r²SCAN run on alpha-quartz SiO2 (P3_221, trigonal), V_O–N_O complex, most stable configuration of each charge state (remark: not checked against measurements) finished: relaxation volume (charge -1, Fermi level at the valence band top) = -1.3 Å³, relaxation volume (charge -1, Fermi level at the conduction band bottom) = -16.2 Å³, slope of the formation energy with tensile biaxial strain in the (001) plane (charge -1, Fermi level at the valence band top) = -10 meV/%, slope of the formation energy with tensile strain under uniaxial stress along [100] (charge -1, Fermi level at the valence band top, minimum over orientations) = -25 meV/%, slope of the formation energy with tensile strain under uniaxial stress along [100] (charge -1, Fermi level at the valence band top, maximum over orientations) = 24 meV/%
r²SCAN run on Pt (Fm-3m, cubic), B_i center, B2H6 and H2 partial pressures of 1 bar each, compound formation neglected (remark: this method missed its lab check on heats of solution; run without spin, though r2SCAN would give the crystal moments; beyond the dilute limit, so only a formal value) finished: log10 of the solubility in B atoms per host atom (100 °C) = 10.7, log10 of the solubility in B atoms per host atom (400 °C) = 8.2, log10 of the solubility in B atoms per host atom (800 °C) = 7.2
RPBE on rescaled r²SCAN geometries run on RuSi (Pm-3m, cubic), C at a vacancy trap on the Ru sublattice, C with 2 Si and 3 Ru neighbors, incl. vacancy formation, μ_C from CH4 with H2 released, μ_Ru from pure Ru (remark: not checked against measurements) finished: solution energy (without zero-point energy) = 5.69 eV, solution energy (with zero-point energy from r2SCAN) = 5.17 eV
DFT-LDA run on In-doped wurtzite GaN with In on 16.7% of cation sites, (0001) layer biaxially strained by +1%, one Ga40In8N48 quasirandom cell, no configurational averaging (remark: not checked against measurements) finished: longitudinal sound speed along c at open circuit = 7.48 km/s
scalar-relativistic r²SCAN run on an isolated pair of neutral Mg and Sr atoms, lowest electronic state found, spin-unrestricted finished: net number of unpaired spins (2.6 Å apart) = 2, net number of unpaired spins (2.8 Å apart) = 2, net number of unpaired spins (3 Å apart) = 0.00, net number of unpaired spins (3.25 Å apart) = 0.00, net number of unpaired spins (3.5 Å apart) = 0.00, net number of unpaired spins (3.75 Å apart) = 0.00
transition-state theory on rev-vdW-DF2//r²SCAN+rVV10 run on clean Cu(111), 1-octanethiol adsorbed, cell footprint 1.48 nm², gas pressure set to 10 Pa (remark: this method missed its lab check on desorption) finished: log10 of the equilibrium fractional coverage by the intact molecule, ignoring reactions (250 °C) = -2.8
PBE0-D3(BJ)/SMD//B3LYP-D4 with no outer waters run on aqueous conversion of [VO(H3SiO4)(OH)(H2O)3]⁺ (distorted octahedral, singlet, ligand bound by 1 O, protonated at O ×3) to [VO(H3SiO4)(OH)(H2O)2]⁺ (square pyramidal, singlet, ligand bound by 1 O, protonated at O ×3), balanced by liquid water; ligand, in any protonation state: silicate (remark: not checked against measurements) finished: standard Gibbs energy change at 25 °C = 6.5 kJ/mol
harmonic transition-state theory on RPBE//rev-vdW-DF2 run on reaction Ru(C2H5)Cp(CO)2* → Ru(C2H5)(CO)2* + (Cp)* on Ru(10-15) (remark: an earlier saddle may be higher; only an estimate, as no saddle converged) finished: log10 of the forward rate constant in s⁻¹ (200 °C) = 11.0, log10 of the forward rate constant in s⁻¹ (300 °C) = 11.5, log10 of the forward rate constant in s⁻¹ (400 °C) = 11.8, log10 of the backward rate constant in s⁻¹ (300 °C, per site at unit coverages) = -7.2, log10 of the reaction probability per collision from the gas (300 °C) = -1.5
PBE0-D3(BJ) run on gaseous [In(NHMe)3]2 finished: shortest In-N distance (centre to ligand) = 2.044 Å, longest In-N distance (centre to ligand) = 2.227 Å, intrinsic atomic orbital charge on the central In = 1.08 e, Bader charge on the central In = 1.65 e, distance between the two central atoms = 3.268 Å
r²SCAN+rVV10 run on amorphous Si3N4 with 4.3 NH2 and 4.3 NH per nm², band of the bend of NH bonded to two Si (the 2nd highest in wavenumber of 3 such; 3 modes per cell), 1.2 nm² cell (remark: such values missed their lab check in r2SCAN+rVV10; one small patch, and a learned potential made the glass) finished: harmonic wavenumber of the band's lowest mode = 1080 cm-1, harmonic wavenumber of the band's highest mode = 1137 cm-1, harmonic wavenumber (as seen by a field normal to the surface) = 1130 cm-1, harmonic wavenumber (as seen by a field parallel to the surface) = 1106 cm-1
LAK on r²SCAN geometries run on gallium zinc oxide (amorphous, 1 Ga per 1 Zn), Ga atom (neighbours O at 1.87, 1.91, 1.93, 2.06 and 2.11 Å; nearest metal Zn at 2.91 Å; 2.4 Å from the defect) at an O vacancy holding one H (charge 0; as H on metal; the missing O was bonded to 2 Ga and 2 Zn; nearest metals Zn at 1.9 Å, Zn at 2.0 Å, Ga at 2.4 Å, Ga at 2.4 Å and Zn at 3.1 Å) (remark: not checked against measurements; a learned potential made the glass; the isotropic part lacks core polarization; this form is never the stable one in HSE06) finished: isotropic ⁶⁹Ga hyperfine coupling = 58.1 MHz, principal ⁶⁹Ga hyperfine value (smallest in size) = 52.9 MHz, principal ⁶⁹Ga hyperfine value (middle in size) = 53.9 MHz, principal ⁶⁹Ga hyperfine value (largest in size) = 67.5 MHz
HSE run on Si, F_i–Au_Si complex, charge -1, spin 1/2, about Cs symmetry, nucleus: Si with 3 Si at 2.31 to 2.33 Å and 1 Au at 2.34 Å, 4.03 Å from the atom with the most spin, mean of 2 alike (remark: sensitive to the k-mesh; the isotropic part lacks core polarization) finished: isotropic ²⁹Si hyperfine coupling a = -6.95 MHz, axial ²⁹Si hyperfine coupling b (A∥ = a + 2b) = -6.29 MHz
PBE0-D3(BJ)//ωB97X-D3(BJ) run on dissociative electron capture by MoCl3(NH2) in the gas phase giving MoCl3 + NH2⁻ (remark: not checked against measurements) finished: thermochemical threshold energy at 0 K = 2.49 eV
HISS run on substitutional nitrogen impurity (N_O) in amorphous In2O3, O site originally coordinated by four In atoms at 2.12, 2.12, 2.18 and 2.25 Å (remark: a learned potential made the glass; not checked against measurements, and a related check on crystals missed; a single hole may be bound too weakly; one site in one model) finished: effective correlation energy U = -0.57 eV
ωB97M-V/SMD//B3LYP-D4 with 12 explicit outer waters run on reaction [Ru(H2O)6]³⁺ + N2H4 ⇌ [Ru(N2H4)(H2O)5]³⁺ + H2O in aqueous solution, ligand, in any protonation state: hydrazine (remark: this method missed its lab check; the method's mean absolute error on like measurements is 1.8 log units) finished: log10 of the binding constant at 25 °C = 7.9, standard Gibbs energy of reaction at 25 °C = -45.2 kJ/mol
r²SCAN+rVV10//rev-vdW-DF2 run on the reaction CHCCH* → CHC* + CH* on Al-terminated RuAl(100) (remark: the same calculation in rev-vdW-DF2 missed its lab check) finished: activation barrier from the adsorbed reactant = 1.34 eV
PBEsol ΔSCF on r²SCAN+rVV10 geometries run on HfO2(-111) (monoclinic, hydroxylated, 2.3 terminal OH nm⁻² + 2.3 bridging OH nm⁻²), surface Hf atom (bonded to 6 O, and to N of the adsorbate; 1.5 Å below the adsorbate-free surface's top heavy atom) beside intact adsorbed ZrCp(NMe2)3, adsorbate coverage of 0.76 per nm² (remark: its lab check passed, but had no case like this; less sure for a transition metal in a compound) finished: core-level Hf 4f7/2 binding-energy shift (relative to the substrate's own line) = 0.07 eV
HSE run on Ge dangling bond with mixed back-bonding (two O, one Ge) near GeO2-covered Ge(001), model 2, 1.1 Å into the amorphous GeO2 from interface 1, total charge 0, reaction: Ge• + H2 → Ge-H + H (remark: one path at one site in one model; not checked against measurements) finished: forward barrier = 1.27 eV
transition-state theory on ωB97M(2)//PBE0-D3(BJ) with Lindemann falloff run on gas-phase reaction Ni(CH2CHCH2)Cp → Ni + cyclo[CH(CH2CHCH2)CHCHCHCH] (remark: the same calculation in ωB97M-V missed its lab check on main-group rates; the saddle lies below the separated products; far from the other functionals; a ground state's spin is unsure; the products need a change of spin) finished: log10 of an upper bound on the rate constant in s⁻¹ (300 °C, in 100 Pa of N2) = -28.2
r²SCAN ΔSCF on r²SCAN+rVV10 geometries run on clean Pd(111), surface Pd atom (bonded to 9 Pd, and to Mo of the adsorbate; level with the adsorbate-free surface's top heavy atom) beside the adsorbed product of the step MoO2Cl2 → MoO2Cl* + Cl*, adsorbate coverage of 0.95 per nm² (remark: its lab check passed, but had no case like this; the product may have lower forms) finished: core-level Pd 3d5/2 binding energy (from the Fermi level, calibrated to one measured line) = 335.92 eV, core-level Pd 3d5/2 binding-energy shift (relative to the substrate's own line) = 0.83 eV, initial-state part of the Pd 3d5/2 shift (relative to the substrate's own line) = 0.42 eV, final-state (screening) part of the Pd 3d5/2 shift (relative to the substrate's own line) = 0.41 eV
r²SCAN run on low-density amorphous InGaZnO4 (4.75 g/cm³), O atom (bonded to 2 In, 1 Ga and 1 Zn; 2.59 Å from the defect) at an O vacancy (charge 0; the missing O was bonded to 3 In and 1 Ga; nearest metals In at 2.0 Å, Ga at 2.0 Å, In at 2.2 Å, In at 2.5 Å and Zn at 3.5 Å) (remark: not checked against measurements; a learned potential made the glass; with the core hole its sign may differ) finished: initial-state O 1s binding-energy shift (relative to its element's mean in the defect-free film) = 0.37 eV, initial-state O 1s binding-energy shift (relative to the same atom without the defect) = 0.10 eV
scalar-relativistic Hartree-Fock run on isolated neutral S–Pd atom pair, lowest state found, impact parameter b = 0, vs. Ecm (remark: not checked against measurements) finished: distance of closest approach (at 1000 eV) = 0.552 Å, distance of closest approach (at 3000 eV) = 0.3773 Å
r²SCAN + Kubo-Greenwood on PBEsol geometries run on Al3Nb (I4/mmm), randomly placed Nb atoms on Al sites, D022 structure, 3.1 per 100 lattice sites, or 4% of the Al sites, atoms at rest, averaged over directions (remark: not checked against measurements; over 15% unsure, as the sampled cells differ; the true value may be far higher, owing to localization; the host has few or slow carriers, so it may be off severalfold) finished: residual resistivity = 434 μΩ cm, residual resistivity per defect concentration = 140 μΩ cm per % of sites
PBE0-D3(BJ)/SMD//B3LYP-D4 run on aq. reaction forming Ga(OH)3(H2O) plus Sn(OH)4 from H2O plus Sn(OH)3(OGa(OH)2(H2O)), in pure water, 1 M undissociated molecules, continuum solvation only (remark: checked against only a few measurements) finished: Gibbs energy of reaction at 25 °C = 0.6 kJ/mol
DFT-LDA run on rutile TiO2 with 2 Al_Ti and 1 V_O per 16-f.u. cell, lowest-energy config. found, (110) film strained to match MoO2, s.g. P1, ideal rutile axes a ≤ b, monodomain, 0 K, const. strain (remark: the same calculation in r2SCAN+rVV10 missed its lab check; the rutile cell can't hold a distortion that may lower it; functionals disagree on whether it's polar; for one orientation of the dopants; the cell is polar, so this may be a frozen ferroelectric's response; undoped rutile TiO2 comes out much too soft) finished: lowest principal static permittivity = 44.7, middle principal static permittivity = 207, highest principal static permittivity = 298
r²SCAN+rVV10 run on Pca2₁ ZrO2 with 3.12% Zn on cation sites, compensated by vacancies on 1.56% of O sites, fully relaxed, single Zr31ZnO63 SQS (remark: not checked against measurements) finished: lattice constant a = 5.264 Å, lattice constant b = 5.058 Å, lattice constant c = 5.095 Å
r²SCAN run on a Si dangling bond (backed by two N and one O) near the interface of Si4O5N2 on Si(001), 4.1 Å into the amorphous Si4O5N2 from interface 1, total charge 0, reaction: Si-H + HF → Si-F + H2 (remark: one path at one site in one model; an end point may not be fully relaxed; the products have a lower arrangement; not checked against measurements) finished: reaction energy (final less initial state) = -0.84 eV
r²SCAN+rVV10 run on wz-GaN:Ca,Ge with 8.33% Ca and 8.33% Ge as percentages of all cation sites, fully relaxed, single Ga40Ca4Ge4N48 SQS finished: volume per cation site = 23.47 Å³, c/a ratio = 1.626, mean internal parameter u = 0.3774
r²SCAN run on W-substituted beta-Ga2O3 (C2/m, Ga-site fraction 1.67%, dopant concentration 6.3×10²⁰ cm⁻³), ordered array of neutral impurities, 6 nearest-neighbor O, pure host's r2SCAN lattice, local symmetry Cs, spin-orbit coupling neglected (remark: not checked against measurements; dopant states pin the Fermi level, so the carrier count is an estimate) finished: mean energy of the majority-spin W d level in the conduction band (above the valence band edge) = 3.32 eV, bottom of the majority-spin W d level in the conduction band (above the valence band edge) = 3.25 eV, top of the majority-spin W d level in the conduction band (above the valence band edge) = 3.40 eV, filling of the majority-spin W d level in the conduction band = 92 %, share on W of the majority-spin W d level in the conduction band = 76 %
r²SCAN+rVV10 run on As2Se3 glass, reaction As-As + H2O → As-OH + H-As of one molecule with one As-As bond, at one 2.52 Å bond picked for a low transition state, with the attacked As bonded to 2 Se and 1 As, and the leaving As to 2 Se and 1 As at angles of 86° and 96° to the bond (remark: not checked against measurements; a learned potential made the glass; includes a lasting rearrangement of the glass) finished: energy of the molecule beside the bond before it reacts (relative to the free gas and the empty glass) = 0.48 eV
r²SCAN + a Boltzmann size-effect model run on D022 TaPd3 (I4/mmm), (100) top surface, current along [010], single crystal with fully diffuse surfaces (remark: not checked against measurements; its bulk resistivity comes from a calculation that missed its lab check) finished: thin-film resistivity at 295 K (5 nm thick) = 16.9 μΩ cm, thin-film resistivity at 295 K (10 nm thick) = 13.4 μΩ cm, thin-film resistivity at 295 K (20 nm thick) = 11.3 μΩ cm
r²SCAN with HSE06 band edges run on GaAs, O_i center, μi = μi(pure element) for every species (remark: a lower state may be missing; not checked against measurements) finished: formation energy with Fermi level in mid gap = -0.79 eV, most stable charge with Fermi level in mid gap = 0.00 e